## gas-phase VCl2 fragmenting into VCl and atomic chlorine
ωB97M-V//ωB97X-D3(BJ) results
remark: not checked against measurements
0 K bond dissociation energy: 4.74 eV

## gas-phase dissociation Sn(OtBu)4 → Sn(OtBu)3 + OtBu
ωB97M-V//ωB97X-D3(BJ) results
remark: not checked against measurements
0 K bond dissociation energy: 3.40 eV

## gas-phase B2Cl4 fragmenting into BCl2BCl and atomic chlorine, parent molecule: diboron tetrachloride
ωB97M-V//ωB97X-D3(BJ) results
remark: not checked against measurements
0 K bond dissociation energy: 4.74 eV

## gas-phase RhO(OH) fragmenting into Rh(OH) and atomic oxygen
PBE0-D3(BJ)//ωB97X-D3(BJ) results
remark: not checked against measurements
0 K bond dissociation energy: 4.09 eV